Calculated properties

ZnCo2F6 (101) surface (space group P4_2/mnm) by r2SCAN → surface formation energy 0.78 J m-2
Ir2HfIn (space group I4/mmm) by r2SCAN → bulk modulus 220 GPa
AgF3 (space group C2/c), start: r²SCAN by GW (G0W0 from r2SCAN) → computed energy band gap 1.41 eV
Ba4NiSe3 (space group I4/mmm) by r2SCAN+rVV10 → volume 34.9 Å^3/atom
NaCaNd3GeS4 (space group Cm) by r2SCAN (remark: 4f moments left out) → total magnetic moment per atom 0.00 μB per atom
Th3Te (space group Cmcm) by r2SCAN → ρ_calc 10.94 g/cm3, decomposition energy (negative if stable) 132 meV/atom, cohesive energy Ec 5.51 eV per atom, density of states at the Fermi level 0.90 per eV per atom
BaBi(BO3)(TeO3) (space group R3) by r2SCAN → total magnetic moment per atom 0.00 μB per atom
vacancy-ordered double perovskite Cs2HfCl6 (111) surface by HSE06, with the vacuum from r2SCAN+rVV10 → E_vac − E_VBM (HSE06) 7.66 eV, depth of the HSE06 conduction band edge below the vacuum level at the most stable surface 2.11 eV
Ta9S (space group Amm2) by r2SCAN+D4 → ρ_calc 15.77 g/cm3, decomposition energy (negative if stable) 52 meV/atom, density of states at the Fermi level 0.97 per eV per atom
AlOBr (space group Pca2_1) by HSE06+D3 → volume 19.6 Å^3/atom
Zn8SnS8Cl4 (001) surface (space group P-42m) by HSE06, as a correction to r2SCAN+rVV10 → HSE06 ionisation potential (IP) for the lowest-energy facet 7.64 eV, electron affinity χ calculated with HSE06 4.53 eV
TaAl12 (space group P6_3/m) by PBEsol → ρ_calc 3.97 g/cm3, decomposition energy (negative if stable) 101 meV/atom, density of states at the Fermi level 0.62 per eV per atom
Ca23PbW7PoO48 (space group P-1) by r2SCAN → shear modulus G 67 GPa, Young's modulus of elasticity 170 GPa
Na3Sc8Zr3S16 (10-11) surface (space group P6_3/mmc) by r2SCAN (remark: perhaps lowered by a distortion) → surface formation energy 0.80 J m-2
AcRuGe (space group P4/nmm) by r2SCAN → total magnetic moment per atom 0.00 μB per atom
Ba5Hf12N18 (space group P-31m) by LDA → bulk modulus 178 GPa
SrZn12 (space group Fm-3c), compare: mixture by PBEsol → PBEsol equilibrium volume 16.00 Å^3/atom, formation energy calculated with the PBEsol functional -0.185 eV per atom
MnCr3O6 (001) surface (space group P2_1) by RPBE → DFT-RPBE adsorption energy E_ads of H 0.21 eV
Mg8Hg3NbTe12 (space group P1) by r2SCAN+rVV10 → bulk modulus 39 GPa
CuInSi2P4 (102) surface (space group I-42m) by r2SCAN+rVV10 → surface formation energy 0.98 J m-2
NaMg2GaTe4 (space group Pnma) by r2SCAN+rVV10 → ρ_calc 4.05 g/cm3, decomposition energy (negative if stable) 45 meV/atom, cohesive energy Ec 3.05 eV per atom
Sc2InGe2 (310) surface (space group P4/mbm) by r2SCAN → work function Φ 3.84 eV
Li4MgO3 (space group R-3m) by DD-r2SCANH → computed energy band gap 9.00 eV
M-type GdTaO4 by HSE06 → computed smallest valence-to-conduction band separation at the same k-point 5.90 eV
TaSi2N4 (space group P6_3/mmc) by r2SCAN → volume 10.8 Å^3/atom
Gd2V2O2Se3 (space group P3m1) by r2SCAN → ρ_calc 6.90 g/cm3, decomposition energy (negative if stable) 11 meV/atom, cohesive energy Ec 5.72 eV per atom
YPaO4 (space group I4_1/amd) by a fit to the RPA's screening (on r2SCAN's bands) → range-separation parameter 1.46 Å⁻¹
ZnRh2O4 spinel by r2SCAN → computed smallest valence-to-conduction band separation at the same k-point 1.37 eV; vs experiment: band gap = 2.1 eV (normal spinel, approximate value, ligand-field gap)
NaBa23W7TcO48 (space group F-43m) by r2SCANh → computed SOC-corrected band gap 2.51 eV, ρ_calc 6.52 g/cm3, decomposition energy (negative if stable) 90 meV/atom
GeMoO4 (space group P2_12_12), transition: Néel by HSE06 fit to orders → Curie–Weiss temperature ΘCW from a spin-model fit to HSE06 energies of magnetic orders -492 K
In8ZrRu(BO3)10 (space group P1) by r2SCAN → formation enthalpy -2.31 eV per atom
Tc4CoIr3 (space group Amm2) by r2SCAN → total magnetic moment per atom 0.00 μB per atom